Calculated properties

formula; space group; case; functional; remark; result
HfTiAsP; P3̄m1; (112̄0) surface, slab thickness = 3.6 Å; PBEsol; -; "mean distance to the nearest neighbour 2.453 Å; distance between the film's outermost nuclei 2.646 Å; shortest distance between two atoms 2.370 Å"
Au₂Cu; I4/mmm; (001) surface, slab thickness = 5.7 Å; SevenNet-0 (machine-learned potential); -; surface energy 0.76 J/m²
GaAl₂PAs₂; Immm; (001) surface, slab thickness = 11.3 Å; optB88-vdW; doubtful: it includes the strain energy of another functional's geometry; surface energy 0.77 J/m²
VPt₃; P6₃/mmc; Au-for-Pt substitution, 1 in every 18 substituted; HSE06; doubtful: the cells may be in different spin or electronic states, so their differences needn't come from the stated change; "density of states within about 0.4 eV of the Fermi level 0.554 states/eV per atom; spin polarisation near the Fermi level 29.41 %; net spin moment of the cell 8.071 μB; largest spin moment on one atom 1.746 μB"
Sn₂PbCd₂S₅; C2/m; -; HSE06; doubtful: the cell and its end members may not have kept one structure; energy of mixing from Pb3Cd2S5 and Sn3Cd2S5 in the C2/m structure -1.044 meV/atom
HfTi₂MoN₄; P3̄m1; -; PET-OMAD-S (machine-learned potential); -; formation energy -1.37 eV per atom
KAg₂SbSe₄; I4̄2m; neutral Ag monovacancy, 32-atom host supercell; HSE06; doubtful: a missing or small moment may come from starting with too little spin, or none; theoretical gap between filled and empty levels 0.000 eV
Sb₂SeTe₂; C2/m; 2D form, number of layers: 2; HSE06+D3; -; "mean distance to the nearest neighbour 2.903 Å; height between the outermost atoms 17.53 Å; mean spacing of the layers 10.16 Å"
Mg₉Si₅; P6₃/m; In-for-Mg substitution (4-fold site), 1 in every 18 substituted; PET-MAD-S 1.6 (machine-learned potential); -; substitution energy 0.64 eV
Sr₄Mg₃; P6/mmm; neutral O interstitial defect, 42-atom host supercell; r2SCAN; -; largest shift of a host atom 0.202 Å
Cs2Al2P2S; C2/m; -; r2SCAN+rVV10+SOC; -; hole mass (harmonic mean over directions) 0.659 m_e
Ag9ZnAl2; P4/mmm; Pd substituting for Ag (site 3 of 4), 1 in 18; r2SCAN+SOC; -; density of states within about 0.4 eV of the Fermi level 0.298 states/eV per atom
Sn5Ge5Si2; Cm; neutral Si vacancy (site 2 of 2), 36-atom cell, from the pure elements; r2SCAN; doubtful: a label or description may not fit the structure that was computed; formation energy 1.06 eV
sanguite (KCuCl₃); -; (010) surface, slab thickness = 13.7 Å; PBEsol; "not the ground state; doubtful"; theoretical band gap 0.42 eV
Y₃RuO₇; C222₁; Rh-for-Ru substitution, 1 in every 4 substituted; r2SCAN; not the ground state; largest spin moment on one atom 1.765 μB
Bi₂S₂Te; Fmmm; -; SCAN; -; density of states within about 0.4 eV of the Fermi level 0.469 states/eV per atom